When one impact of a neutral 25 eV He atom on adsorbate-free W(100) (incident along the normal, on a line that passes 0.46 Å from W at the top and 1.80 Å from W 1.5 Å below the top, slab at 0 K) is calculated with r²SCAN molecular dynamics (remark: not checked against measurements; the error in the total energy is over a tenth of the energy lost; one trajectory, not a mean), the kinetic energy of the scattered He is 23.66 eV and the kinetic energy of reflected helium normalised to its impact energy (E/E0) is 94.6 %.